compound	space group	system	experiment	method	remark	result
L12 FeNi3	Pm-3m	-	ordered moment = 2.99 μB (Cu3Au type, for Fe, ordered state)	PBE	-	density of states within about 0.4 eV of the Fermi energy 0.823 states/eV per atom; degree of spin polarisation around EF -57.82 %; largest local magnetic moment (spin contribution) 2.863 μB
AlAu	No. 11	(010) surface plane, 8.7 Å film	-	PBEsol	-	density of states within about 0.4 eV of the Fermi energy 0.332 states/eV per atom
Cr3Si	No. 223	As_Si, 25% As	-	PW91	-	density of states within about 0.4 eV of the Fermi energy 0.750 states/eV per atom
MoSi	P213	Ga substituting for Si, 6.25% Ga	-	r²SCAN+rVV10	doubtful: the average over energy may be far from the value at the Fermi level itself, and can even change the other way	density of states within about 0.4 eV of the Fermi energy 0.611 states/eV per atom
Hf4N3	No. 139	P_N (site 1 of 2), 6.67% P	-	PBEsol	-	density of states within about 0.4 eV of the Fermi energy 0.434 states/eV per atom
CdGeAs2	No. 38	In_Ge (site 1 of 2), 25% In	-	revPBE+D3(BJ)	doubtful: the average over energy may be far from the value at the Fermi level itself, and can even change the other way	density of states within about 0.4 eV of the Fermi energy 0.249 states/eV per atom
WNbS2Se2	No. 187	W_Nb (q = 0), 24-atom cell	-	PBE	doubtful	density of states within about 0.4 eV of the Fermi energy 0.319 states/eV per atom
WNbS4	No. 187	Nb_W (q = 0), 24-atom cell	-	r²SCAN+D3(BJ)	doubtful	density of states within about 0.4 eV of the Fermi energy 0.458 states/eV per atom
Nb2Ta2CN3	No. 156	-	-	r2SCAN	-	density of states within about 0.4 eV of the Fermi energy 0.318 states/eV per atom
Ta2Si3C5	P3m1	-	-	revPBE	-	density of states within about 0.4 eV of the Fermi energy 0.233 states/eV per atom
fluorite-type CoSi2	Fm-3m	Ga substituting for Si, 1 in 16	-	PBE	-	density of states within about 0.4 eV of the Fermi energy 0.395 states/eV per atom
ScBiSTe2	No. 160	-	-	LDA	-	density of states within about 0.4 eV of the Fermi energy 0.246 states/eV per atom
Zr4Ti4N5	P-4m2	C substituting for N (next to 2 Ti and 4 Zr), 20% C	-	PBEsol	-	density of states within about 0.4 eV of the Fermi energy 0.567 states/eV per atom
Mg7Ti	P-6m2	Li substituting for Mg (site 1 of 3), 1 in 21	-	PBE	-	density of states within about 0.4 eV of the Fermi energy 0.695 states/eV per atom; degree of spin polarisation around EF 13.54 %; largest local magnetic moment (spin contribution) 1.168 μB
Al4WTi	No. 38	Hf_Ti, 25% Hf	-	r2SCAN	-	density of states within about 0.4 eV of the Fermi energy 0.503 states/eV per atom
TiWC2	No. 166	-	-	PBE	-	density of states within about 0.4 eV of the Fermi energy 0.346 states/eV per atom
α-WB	No. 141	-	-	vdW-DF	-	density of states within about 0.4 eV of the Fermi energy 0.312 states/eV per atom
ordered Ta0.5Nb0.5C	No. 123	-	-	RPBE	-	density of states within about 0.4 eV of the Fermi energy 0.338 states/eV per atom
HfWCN	P3m1	neutral H interstitial, 36-atom cell	-	r2SCAN	-	density of states within about 0.4 eV of the Fermi energy 0.323 states/eV per atom
NiPtFe	No. 156	Ga_Pt, 11.1% Ga	-	PBEsol	-	density of states within about 0.4 eV of the Fermi energy 0.975 states/eV per atom; degree of spin polarisation around EF -47.51 %; total magnetization of the cell 32.37 μB; largest local magnetic moment (spin contribution) 2.742 μB
hexagonal TaB2	-	-	-	PBE	doubtful	density of states within about 0.4 eV of the Fermi energy 0.319 states/eV per atom
Sn6CuAu5	No. 12	V_Sn (q = 0) (next to 4 Au and 2 Cu), 36-atom cell	-	r2SCAN	-	density of states within about 0.4 eV of the Fermi energy 0.365 states/eV per atom
LiTi2O4	I41/amd	-	-	r2SCAN	-	density of states within about 0.4 eV of the Fermi energy 0.343 states/eV per atom
Al2CoRh	No. 123	-	-	r2SCAN	-	density of states within about 0.4 eV of the Fermi energy 0.259 states/eV per atom; degree of spin polarisation around EF 40.44 %; largest local magnetic moment (spin contribution) 0.588 μB